First-principles data

- monoclinic ZrO2 [P21/c], Ge on Zr's site next to interstitial F, charge 0, spin 1/2, about C1 symmetry, nucleus: Zr with 7 O at 2.08 to 2.36 Å and 1 F at 2.15 Å, 2.21 Å from the atom with the most spin: DD-PBE0 on HSE06 geometries (remark: a lower, rearranged state exists; the isotropic part lacks core polarization) anisotropic component (A∥ − A_iso)/2 of the ⁹¹Zr hyperfine tensor 0.72 MHz
- HfZrO4 [Pc], C on O's site next to W on Hf's site, polar orthorhombic phase, Hf and Zr in alternate (001) planes, charge -1, spin 1/2, on the O site with 1 Hf and 2 Zr at a mean 2.11 Å, about C1 symmetry, nucleus: Zr with 6 O at 2.05 to 2.25 Å and 1 C at 2.22 Å, 3.17 Å from the atom with the most spin: DD-PBE0 on HSE06 geometries (remark: hardly checked against measurements for such a metal; the isotropic part lacks core polarization) anisotropic component (A∥ − A_iso)/2 of the ⁹¹Zr hyperfine tensor 1.10 MHz